First-principles data

At the r2SCAN level, the (133) surface of orthorhombic Mn2B in Fddd shows an E_surf of 2.5 J m⁻².
According to r2SCAN+rVV10, a Ga₂SbAs(210) slab in Pna2₁ has an E_surf of 0.7 J m⁻².
According to r2SCAN, a Ba₂Si₅N₈(112) slab in Pmn2₁ (remark: may be polar) has an E_surf of 1.9 J m⁻².
At the r2SCAN level, a CeMnFeB₆(041) slab in Pbam shows an E_surf of 2.0 J m⁻².
At the r2SCAN level, the (210) surface of V2Fe4ZnSi in P4/mmm shows an E_surf of 2.5 J m⁻².
According to r2SCAN+rVV10, a CsRbCu₄F₁₂(110) slab in I4̄m2 has an E_surf of 0.6 J m⁻².
At the r2SCAN level, the (11-1) surface of monoclinic ZrO2 in P21/c shows an E_surf of 1.2 J m⁻². Experimentally, ZrO2 (monoclinic, P21/c) has a mean surface energy of 2.9 J/m² (surface enthalpy, hydrated surface, averaged over facets, calorimetry on nanoparticles).
At the r2SCAN level, the (20-21) surface of ScNi3H in P63/mmc (no spin) shows an E_surf of 2.0 J m⁻².
At the r2SCAN level, a Cs₄CuAu₃Ge₄S₁₆(001) slab in Cmmm shows an E_surf of 0.1 J m⁻².
According to PBEsol, a ScV₄Pt₅(100) slab in P4/m has an E_surf of 2.6 J m⁻².
At the r2SCAN level, a Sr₃NiPd₈(101̄4) slab in R3m shows an E_surf of 1.2 J m⁻².
According to r2SCAN+U, a Gd₂Ni₂O₅(111) slab in P4/mmm (remark: perhaps lowered by a distortion) has an E_surf of 0.7 J m⁻².